Compound, Space group, Method, Result
BeMnAl2O6, Pnma, hybrid DFT (HSE06), computed smallest direct gap 3.71 eV; crystal density 4.23 g/cm3; energy relative to competing phases 15 meV per atom
F6Hg2Pb, #71, hybrid DFT (HSE06), computed smallest direct gap 4.04 eV
AlOPZn, #1, r2SCAN+rVV10, computed smallest direct gap 0.16 eV
MoB2O6, C2, hybrid DFT (HSE06), computed smallest direct gap 4.30 eV
Al6TeO12, R-3, hybrid DFT (HSE06), computed smallest direct gap 5.09 eV; crystal density 4.76 g/cm3; energy relative to competing phases 52 meV per atom
IrO6Si2, #2, hybrid DFT (HSE06), computed smallest direct gap 1.79 eV
O6Pb2ReTi, #12, hybrid DFT (HSE06), computed smallest direct gap 1.66 eV; crystal density 9.98 g/cm3; energy relative to competing phases 58 meV per atom
AlO4Ta, #12, hybrid DFT (HSE06), computed smallest direct gap 6.08 eV